Crystal & Space group & System & Method & Remark & Surface energy [J m⁻²] \\
\hline
GaAl2B2N5 & Imm2 & (010) surface, 14.3 Å film & r2SCAN meta-GGA & - & 3.00 \\
Mg$_{3}$S$_{2}$Se(0 1 0) surface & Immm & 5.3-Å-thick slab & PET-OMAD-S (machine-learned potential) & - & 0.37 \\
ZnInNO(0 1 0) surface & Pmc2$_{1}$ & 5.8-Å-thick slab & r2SCAN meta-GGA & doubtful: the cells may differ in a second way, such as a distortion that only some of them made, so their differences needn't come from the stated change & 0.62 \\
MgHg$_{2}$Zn$_{2}$Te$_{5}$(11$\bar{2}$0) surface & R3m & 6.7-Å-thick slab & PET-OMAD-S (machine-learned potential) & - & 0.25 \\
Sn$_{5}$GeSe$_{6}$(0 1 0) surface & C2/m & 12.5-Å-thick slab & DFT (PBEsol) & - & 0.31 \\
NaLiZnSe2(110) & No. 12 & 7.6-Å-thick slab & PET-MAD-S 1.6 (machine-learned potential) & - & 0.56 \\
Mg$_{2}$Si$_{3}$O$_{8}$(1 1 0) surface & C2/m & 9.4-Å-thick slab & optB88-vdW & doubtful: it includes the strain energy of another functional's geometry & 1.42 \\
Ag$_{2}$HgGeSe$_{4}$(1 0 0) surface & I$\bar{4}$2m & 5.9-Å-thick slab & r2SCAN meta-GGA & - & 0.38 \\
PbCdZn$_{2}$Se$_{4}$(1 0 0) surface & I$\bar{4}$ & 9.2-Å-thick slab & HSE06 hybrid DFT & - & 0.26 \\
EuIrSn$_{2}$(0 0 1) surface & Cmcm & 7.5-Å-thick slab & HSE06 hybrid DFT & doubtful: it includes the strain energy of another functional's geometry & 1.00 \\
In$_{2}$AlF$_{6}$(0 1 0) surface & C2/m & 10.8-Å-thick slab & r2SCAN+D4 & - & 0.35 \\
Mg$_{4}$NbRh$_{5}$(1 1 0) surface & P4/mmm & 8.8-Å-thick slab & HSE06 hybrid DFT & doubtful: it includes the strain energy of another functional's geometry & 1.75 \\